DFT results

Crystal	System	Functional	Remark	Size of the quadrupole coupling C_Q of ¹¹⁵In (mean over the 5 sites where it's bonded to 6 O) [MHz]
amorphous In-Ga oxide (In:Ga = 3:1)	metal atom (of those within 4 Å) whose 1s level changes most at an O vacancy (charge +2)	LAK on r2SCAN geometries	such values missed their lab check, which had only other elements; a learned potential made the glass; some sites aren't minima in HSE06; some sites include a lasting rearrangement of the glass	184